First-principles data

crystal & system & method & remark & ⁹⁵Mo nuclear quadrupole coupling constant [MHz] \\
\hline
c-silicon & point defect Mo$_{\mathrm{Si}}$, charge 0, spin 1, about Td symmetry, nucleus: Mo with 4 Si at 2.44 to 2.45 Å, part of the defect and with the most spin & r²SCAN on HSE06 geometries & not checked against measurements & 0.00 \\